First-principles data

1. bare W(110) surface, dichlorobis(cyclopentadienyl)hafnium adsorbed on a full inhibitor layer of butanethiol (bound by BuSH → C4H9* + S* + ½ H2; 2.7 per nm²), less one molecule per cell,, 1.48 nm² surface unit cell, gas-phase pressure of 10 Pa: transition-state theory on r2SCAN+rVV10 (remark: not checked against measurements; the inhibitors move aside, over an unknown barrier; with estimated vibrations) log10 of the equilibrium fractional coverage by the intact molecule, ignoring reactions (250 °C) -5.4
2. amorphous Si$_{3}$N$_{4}$ film surface with NH$_{2}$ and NH site densities of 4.3 and 4.3 nm⁻², respectively, reaction Mo(CO)6 → MoC6O6(NH2)* (in which the surface's Si-N bond parts, with what it took from the surface in brackets) at a full inhibitor layer of acetic acid (bound by AcOH + NH2* → C2H3O2* + NH3; 4.3 per nm²), less one molecule per cell,, 1.16 nm² surface unit cell, gas-phase pressure of 10 Pa: transition-state theory on rev-vdW-DF2//r2SCAN+rVV10 (remark: not checked against measurements; its edge-sharing tetrahedra may be unusually reactive; one patch of a glass that a learned potential made; the slab has a lower form; with estimated vibrations) log10 of the net rate per site in s⁻¹, ignoring competing reactions (150 °C) -14.1, log10 of the net rate per site in s⁻¹, ignoring competing reactions (250 °C) -11.5, log10 of the net rate per site in s⁻¹, ignoring competing reactions (350 °C) -10.1
3. HZO [Pc], Fe incorporated on the Hf sublattice, polar orthorhombic phase, Hf and Zr in alternate (001) planes, charge +2, spin 2, about C1 symmetry, nucleus: O with 1 Fe at 1.87 Å, 1 Hf at 2.14 Å and 2 Zr at 2.16 to 2.35 Å, 1.87 Å from the atom with the most spin: HSE06 (remark: a lower, rearranged state exists; the ground state is unsure) principal ¹⁷O hyperfine value (smallest in size) -3.13 MHz, principal ¹⁷O hyperfine value (middle in size) -4.87 MHz, principal ¹⁷O hyperfine value (largest in size) 7.30 MHz, core-polarization part of the isotropic ¹⁷O hyperfine coupling -2.31 MHz
4. amorphous In-Ga-Zn oxide (In:Ga:Zn = 4:2:3), Zn atom (bonded to 4 O; 3.13 Å from the defect) at an O vacancy (charge +2; the missing O was bonded to 2 In, 1 Ga and 1 Zn; nearest metals Zn at 2.0 Å, In at 2.2 Å, Ga at 2.3 Å, In at 2.6 Å and Zn at 3.1 Å): HSE06 on r2SCAN geometries (remark: such values missed their lab check; a learned potential made the glass) quadrupole coupling C_Q of ⁶⁷Zn -16.4 MHz
5. gallium arsenide, C incorporated on the As sublattice, defect charge -1, concentration 1e20 cm⁻³, carrier-phonon scattering not included: HSE06 (partly with r2SCAN force constants) + T-matrix and Boltzmann transport (remark: the same calculation in r2SCAN missed its lab check on dopants that give free carriers) mean phonon-defect scattering rate from the mass change alone (0.5 THz) 0.0082 ns⁻¹, mean phonon-defect scattering rate from the mass change alone (1 THz) 0.14 ns⁻¹, mean phonon-defect scattering rate from the mass change alone (1.5 THz) 0.78 ns⁻¹, mean phonon-defect scattering rate from the mass change alone (2 THz) 3.9 ns⁻¹, mean phonon-defect scattering rate from the mass change alone (3 THz) 22 ns⁻¹, mean phonon-defect scattering rate from the mass change alone (4 THz) 7.7 ns⁻¹
6. Mo ad-cluster of 6 atoms on Rh(111), before reaction with the surface: RPBE (remark: the same calculation in r2SCAN+rVV10 missed its lab check) energy of the heaped or upright form less the flat-lying form 0.61 eV
7. indium zinc oxide (amorphous, 1 In per 1 Zn), O atom (bonded to 2 In and 2 Zn; 3.30 Å from the defect) (the lower in coupling of 2 such) at interstitial H (charge -1; as a hydroxyl; nearest metals In at 2.3 Å, In at 2.7 Å, Zn at 2.8 Å, In at 2.8 Å and Zn at 3.0 Å): LAK on r2SCAN geometries (remark: such values missed their lab check; a learned potential made the glass; it may ionize in a larger cell; metals trap two of the electrons, and in HSE06 such forms are almost never as stable as charge +1; includes a lasting rearrangement of the glass) quadrupole coupling C_Q of ¹⁷O -1.55 MHz
8. elementary step Al(CH$_{3}$)$_{3}$I* → Al(CH$_{3}$)$_{3}$* + I* at the Al/Sc-terminated (111) surface of Al$_{3}$Sc: optB88-vdW//rev-vdW-DF2 (remark: this method puts whole depositions too far uphill; an adsorbate has partly split) reaction energy (each species adsorbed separately) -0.33 eV
9. iridium [Fm-3m], freestanding 0.67 nm thick membrane with (111) surface orientation, made, 3 atomic layers thick, top surface covered by an ordered chlorine overlayer at 7.8 atoms nm⁻², T = 300 K, current ∥ [10-1]: PBEsol on rescaled r2SCAN geometries (remark: not checked against measurements; the adsorbed atoms are so close that they probably repel and overlap) ballistic conductance per width 13.2 G₀/nm, ballistic conductance per cross-sectional area 1.54 ×10¹⁵ S/m², ratio to the bulk's ballistic conductance per area 0.754, ratio to the bulk's conductivity (at the same constant relaxation time) 0.522, ratio to the clean film's ballistic conductance (along the same crystal direction) 0.722
10. amorphous SiCN:H with a hydrogen content of 39 at.% (simulation cell Si$_{36}$N$_{22}$C$_{28}$H$_{54}$), reaction Si-N + CH3OH → Si-OCH3 + H-N of one molecule with one Si-N bond, Si bonded to 2 N and 2 C is attacked and N bonded to 1 H and 2 Si leaves, its remaining bonds at 116° and 118° to the one 1.77 Å bond chosen for a low TS: rev-vdW-DF2 on r2SCAN+rVV10 geometries (remark: not checked against measurements; the glass is a bond-switching model) energy of the molecule beside the bond before it reacts (relative to the free gas and the empty glass) -0.55 eV
11. amorphous SiO2, reaction Si-O + HCl → Si-Cl + H-O of one molecule with one Si-O bond, at one 1.62 Å bond picked as typical, with the attacked Si bonded to 4 O, and the leaving O to 2 Si at an angle of 140° to the bond: transition-state theory on r2SCAN+rVV10 (remark: not checked against measurements; a learned potential made the glass; the attacked bond doesn't fully break; no tunnelling or back reaction) log10 of the prefactor in s⁻¹ (including the zero-point term, 25 °C) 9.9, log10 of the rate constant in s⁻¹ (once the molecule is beside the bond, 400 °C) -4.2, log10 of the rate per bond in s⁻¹ (in equilibrium with the gas at 1 bar, 400 °C) -7.1, log10 of the prefactor in s⁻¹ (including the zero-point term, 400 °C) 10.5, log10 of the rate constant in s⁻¹ (once the molecule is beside the bond, 900 °C) 2.2, log10 of the rate per bond in s⁻¹ (in equilibrium with the gas at 1 bar, 900 °C) -1.7
12. silicon, vacancy complexed with substitutional In, total magnetic moment 1 μB for q = 0 and 2 μB for q = -1: HISS (remark: it has rearranged away from the named sites; the spin is unsure; such values missed their lab check) emission width at 0 K (electron capture at charge 0) 0.04 eV, emission width at 0 K (hole capture at charge -1) 0.05 eV
13. CuAl2 [I4/mcm], N-N pair (interstitial N), θ phase structure, 96-site supercell, 4.37 Å apart, sharing no host neighbours, each N beside 4 Al: r2SCAN (remark: not checked against measurements) binding energy (positive if they attract) -0.056 eV
14. a-InGaZnO$_{4}$ model prepared by cooling at 270 K/ps, 13 O atoms (those within 4 Å of the defect) at interstitial H (charge -1; as H on metal; nearest metals Zn at 1.7 Å, In at 1.9 Å, Zn at 2.6 Å, Ga at 2.8 Å and Ga at 3.0 Å): r2SCAN (remark: not checked against measurements; a learned potential made the glass; usually not the lowest form at this charge; without the cell's charged background, about 0.2 eV higher per unit of positive charge) mean initial-state O 1s binding-energy shift (relative to the same atoms without the defect) -0.23 eV
15. amorphous In-Ga-Zn oxide (In:Ga:Zn = 2:1:1), O atom (bonded to 4 In; 2.61 Å from the defect) at interstitial H (charge -1; as H on metal; nearest metals Zn at 1.6 Å, In at 2.0 Å, In at 2.4 Å, Zn at 2.8 Å and Ga at 3.7 Å): r2SCAN (remark: such values missed their lab check; a learned potential made the glass; usually not the lowest form at this charge; includes a lasting rearrangement of the glass) quadrupole coupling C_Q of ¹⁷O -2.09 MHz, field-gradient asymmetry η 0.86
16. gaseous AlFBr, name: bromofluoroaluminium: ωB97M-V without VV10//ωB97X-D3(BJ) dipole moment 1.80 D
17. Ga$_{8}$Rh$_{3}$Y$_{3}$ [Immm], r²SCAN geometry, a < b < c setting: r2SCAN + Boltzmann transport with a constant relaxation time (remark: this method missed its lab check on Hall coefficients for a constant mean free path; the mean Hall coefficient's sign depends on the scattering that is assumed) ordinary weak-field Hall coefficient at 295 K (negative if electron-like) (field along a) -6.86 ×10⁻¹⁰ m³/C, ordinary weak-field Hall coefficient at 295 K (negative if electron-like) (field along b) -1.17 ×10⁻¹⁰ m³/C, ordinary weak-field Hall coefficient at 295 K (negative if electron-like) (field along c) 0.570 ×10⁻¹⁰ m³/C, ordinary weak-field Hall coefficient at 295 K (negative if electron-like) (averaged over directions) -2.49 ×10⁻¹⁰ m³/C
18. polar o-phase ZrO$_{2}$ (Pca2_1) doped with Sc on 6.25% of cation sites, with 1.56% of the O sites vacant for charge compensation and a further 1.56% vacant uncompensated, zero external stress, one Zr$_{30}$Sc$_{2}$O$_{62}$ SQS supercell, one domain, index 1 for the long axis and 3 for the polar axis, pointing along P relative to fluorite: r2SCAN+rVV10 (remark: not checked against measurements) piezoelectric constant e33 -1.60 C/m², piezoelectric constant e31 -1.22 C/m², piezoelectric constant e32 -1.62 C/m², piezoelectric constant e15 -0.16 C/m², piezoelectric constant e24 0.75 C/m²
19. molybdenum [Im-3m], Mo-site W impurity at the mixed dislocation (b = 1/2⟨111⟩, character angle 71°), Burgers vector b = 1/2⟨111⟩, ξ = ⟨111⟩, glide on (110), linear defect density of 1 per 8.1 Å: RPBE on PBEsol geometries (remark: the same calculation in r2SCAN missed its lab check in other metals; only the best place tried, as it's hardly bound or is repelled) binding energy to the dislocation (positive if they attract) -0.01 eV
20. an extra Ru atom in amorphous AlN, charge -1, Fermi level at mid-gap, mean over cells' lowest sites: DD-PBE0 on r2SCAN geometries (remark: not checked against measurements; a learned potential made the glass) solution energy (against a free Ru atom) -2.34 eV
21. chlorine substituting for oxygen in amorphous indium zinc oxide with In:Zn = 2:1, O site originally coordinated by three In (2.11, 2.14, 2.16 Å) and one Zn (2.39 Å), E$_{F}$ at the CBM, referenced to ½Cl$_{2}$ and ½O$_{2}$: HSE06 (relaxed in HSE06) (remark: a learned potential made the glass; not checked against measurements; one site in one model) formation energy (charge +1) 1.20 eV
22. acid hydrolysis reaction of Si(OH)$_{3}$-OZr(OH)$_{3}$ with H$_{3}$O⁺ (aqueous Si–O cleavage, Zr silicate cluster model), with 3 extra explicit water molecules and 1 M etchant, via an associative route: r2SCAN-D4/SMD//B3LYP-D4 (remark: this method missed its lab check; the metal has fewer neighbors than in many solids, so may react far more easily than its film; the metal may hold too few waters; forms with a further bridge, which can be much lower, were left out) Gibbs energy barrier at 25 °C (largest rise from the reactants or any minimum reached first) 73.5 kJ/mol, log10 of the Eyring rate per bond in s⁻¹ (25 °C, 1 mol/L of etchant) -0.1
23. CuAu-ordered GaAlAs2 [P-4m2], Mn on Ga's site, an ordered alloy: DD-RSH-CAM distance from the Mn atom to its nearest neighbour, As (charge 0) 2.54 Å, displacement of the Mn atom from the lattice site (charge 0) 0.01 Å, distance from the Mn atom to its nearest neighbour, As (charge -1) 2.55 Å, displacement of the Mn atom from the lattice site (charge -1) 0.01 Å
24. alpha-gallium oxide [R-3c], interstitial Cu: r2SCAN with HSE06 band edges (remark: a lower state may be missing) zero phonon line (hole capture at charge +1) 2.74 eV, relaxation energy (hole capture at charge +1) 1.20 eV, mean phonon energy (hole capture at charge +1) 56 meV, lower bound on the Huang Rhys factor (hole capture at charge +1) 21.5, classical barrier to nonradiative capture (hole capture at charge +1) 0.50 eV, emission width at 300 K (hole capture at charge +1) 0.68 eV
25. indium gallium oxide (amorphous, 1 In per 5 Ga), O atom (bonded to 1 In and 2 Ga at 1.84 to 2.17 Å), pristine structure from quench run 1: r2SCAN (remark: such values missed their lab check; a learned potential made the glass) quadrupole coupling C_Q of ¹⁷O 5.63 MHz, field-gradient asymmetry η 0.10
26. polar orthorhombic ZrO$_{2}$ whose cation sites are 12.5% Y and 6.25% Ti, with 3.12% of the O sites vacant to compensate, stress-free, single Zr$_{26}$Y$_{4}$Ti$_{2}$O$_{62}$ special quasirandom structure, collective polarization reversal through the Pbcm intermediate with oxygen crossing the cation planes: PBEsol (remark: the same calculation in r2SCAN+rVV10 missed its lab check; the polar phase is strongly distorted; real films switch at far lower fields) intrinsic coercive field from the path's steepest slope (forward) 15.0 MV/cm, intrinsic coercive field from the path's steepest slope (backward) 20.8 MV/cm
27. the gas-phase dissociative electron attachment e⁻ + SnCl2Br → SnClBr + Cl⁻: r2SCAN-D4//ωB97X-D3(BJ) (remark: not checked against measurements) thermochemical threshold energy at 0 K -1.51 eV
28. gaseous TiF(NMe2)⁻, doublet, anion of: (dimethylamido)fluorotitanium: ωB97X-D3(BJ) Ti-F distance 1.850 Å, Ti-N distance 1.959 Å, F-Ti-N angle 138 degrees
29. zinc sulfide [F-43m], shear displacement of 1/2[1-10] across the (111) slip plane, glide-type plane, not shuffle: PBEsol on r2SCAN geometries (remark: not checked against measurements) unstable stacking fault energy (relaxed only along the normal) 2827 mJ/m²
30. gas-phase dissociative ionization e⁻ + Sn(NHMe)(NEtMe) → Sn(NEtMe) + NHMe⁺ (rearranged) + 2 e⁻: B2GP-PLYP-D3(BJ)//ωB97X-D3(BJ) (remark: not checked against measurements) thermochemical threshold energy at 0 K 8.86 eV
31. gas-phase ion-pair formation e⁻ + Mg(NHMe)2 → Mg(NHMe)⁻ + NHMe⁺ (rearranged) + e⁻: r2SCAN-D4//ωB97X-D3(BJ) (remark: not checked against measurements) thermochemical threshold energy at 0 K 8.10 eV
32. rock salt Al0.67Sc0.33N with B on 16.7% of the cation sites, stress-free, one quasi-random Al24Sc16B8N48 cell: r2SCAN+rVV10 (remark: this method missed its lab check) energy relative to the wurtzite phase 121.0 meV per formula unit